First-principles data

## Ta3Nb2Si4C (space group Imm2)
optB88-vdW results
remark: doubtful: the cell and its end members may not have kept one structure
excess enthalpy over a mechanical mixture of Immm Ta3Nb2C5 and Immm Ta3Nb2Si5: 115.2 meV per atom

## Ta3Nb2Si2C3 (space group Imm2)
DFT (PBEsol) results
remark: doubtful: the cell and its end members may not have kept one structure
excess enthalpy over a mechanical mixture of Immm Ta3Nb2C5 and Immm Ta3Nb2Si5: 295.1 meV per atom